Calculations on α-tungsten diphosphide with r2SCAN yield a shortest distance from W to another atom of 2.466 Å.